At the RPBE//rev-vdW-DF2 level, CH₂CH(a) → CH₂(a) + CH(a) on the ruthenium (101̄5) surface (remark: not checked against measurements) shows a reaction energy at infinite separation of the adsorbed species of -0.45 eV. At the r2SCAN on HSE06 geometries level, interstitial W in diamond cubic Si (space group Fd-3m) (charge +1, spin 1/2, about C3v symmetry, nucleus: Si with 4 Si at 2.34 to 2.47 Å and 1 W at 2.44 Å, 2.44 Å from the atom with the most spin, mean of 3 alike) (remark: sensitive to the k-mesh) shows a net unpaired spin inside the atomic Voronoi polyhedron of 0.024 electrons. According to r2SCAN+rVV10, the reaction Ru(EtCp)2 → C14H17Ru* + H* (by C-H scission, and then H2O leaves to the gas; Ru(EtCp)2 = bis(ethylcyclopentadienyl)ruthenium) at a full inhibitor layer of acetylacetone (enol) (bound by Hacac + OH* → C5H7O2* + H2O; 2.8 per nm²), less one molecule per cell, on wurtzite CoO(0001) with 5.7 bridging OH per nm² (a model of native cobalt oxide) (1.40 nm² surface unit cell) (remark: not checked against measurements; an unconfirmed saddle) has a transition-state energy relative to the separated reactants of 0.33 eV, an energy barrier with respect to the adsorbed state of 1.21 eV and an inhibitor-induced shift in transition-state energy (inhibited minus uninhibited surface, each at its best site) of 0.23 eV. According to ωB97M-V//r2SCAN+rVV10, HF adsorbed on β-Si3N4(0001) with 6.0 OH and 6.0 NH per nm² (coverage 0.67 per nm², intact) (remark: not checked against measurements; the surface is metastable, as it has a lower form) has an adsorbate binding energy Eb (more negative = stronger binding) of -0.50 eV. According to rev-vdW-DF2, the Ir(CO)₂ adsorbate on the Al/Ir-terminated IrAl(110) facet (remark: this method missed its lab check) has an energy of formation from Ir(s), CH₄(g), H₂O(g) and H₂(g) of 2.64 eV. According to transition-state theory on r2SCAN+rVV10, the reaction OH* + BuSH → SBu* + H2O (BuSH = butanethiol) on amorphous TiO₂ film surface with an areal OH density of 4.1/nm² (surface cell area 1.46 nm², p = 10 Pa) (remark: not checked against measurements; one patch of a glass that a learned potential made) has an Ea,des of the gaseous product at 250 °C (Arrhenius) of 0.71 eV, a lg(A/s⁻¹), desorption of the gaseous product, T = 250 °C of 16.8 and a lg(k_des/s⁻¹) for gaseous product desorption, T = 250 °C of 10.0. At the r2SCAN + spin-orbit coupling + Boltzmann transport with a constant relaxation time level, Hf2 In1 Pd2 (space group P4/mbm, #127) (structure optimized with r2SCAN) (remark: the same calculation in r2SCAN missed its lab check on Hall coefficients for a constant mean free path; so anisotropic that a polycrystal's value can lie far from the mean) shows a weak-field ordinary Hall coefficient at 295 K with the magnetic field along the a axis of 2.71 ×10⁻¹⁰ m³/C, an ordinary Hall resistivity per unit field ρH/B at 295 K for weak B along c (negative for electron-like conduction) of 9.33 ×10⁻¹⁰ m³/C and an orientationally averaged weak-field ordinary Hall coefficient at 295 K of 4.92 ×10⁻¹⁰ m³/C. At the ωB97M-V/C-PCM//B3LYP-D4 level, Si–C bond cleavage in Si(NH₂)₃-CH₂SiH₃ (a cluster model of SiCN) by OH⁻ in aqueous solution (associative pathway, 3 additional explicit waters, etchant concentration 1 mol/L) (remark: this method missed its lab check; the change with temperature is unreliable) shows a log10 of the Eyring rate constant per bond (s⁻¹) at 80 °C and 1 M etchant of -4.6. At the r²SCAN level, amorphous indium gallium oxide (3:1 In:Ga) with one O replaced by Cl (where the host O had bonds of 1.93 Å to Ga and 2.14, 2.16 and 2.27 Å to In, Fermi level at the bottom of the conduction band, with respect to 1/2 Cl₂ and 1/2 O₂) (remark: a learned potential made the glass; not checked against measurements; one site in one model) shows an energy of formation for charge state +1 of 2.09 eV. According to r2SCAN-D4//ωB97X-D3(BJ), the gas-phase dissociation SiMe3(dmp) → SiMe3 + dmp (dmp: 3-dimethylaminopropyl) (remark: not checked against measurements) has a BDE at 0 K of 3.47 eV. At the PBEsol level, planar-constrained hexagonal h-Al₀.₈₃Sc₀.₁₇N with 8.33% of the cations replaced by Lu (zero pressure, one Al₃₆Sc₈Lu₄N₄₈ SQS) (remark: not checked against measurements) shows a total energy difference with respect to the wurtzite phase of 99.7 meV per formula unit. According to r²SCAN, an O atom (bonded to 1 In and 2 Ga; 3.68 Å from the defect) at interstitial H (charge -1; as a hydroxyl; nearest metals In at 2.6 Å, In at 2.8 Å, Ga at 2.9 Å, Ga at 3.0 Å and Ga at 3.4 Å) in amorphous In-Ga oxide (In:Ga = 1:2) (remark: such values missed their lab check; a learned potential made the glass; metals trap two of the electrons, and in HSE06 such forms are almost never as stable as charge +1) has an electric quadrupole coupling constant C_Q of the O-17 nucleus of 4.57 MHz and a quadrupolar asymmetry parameter ηQ of 0.46.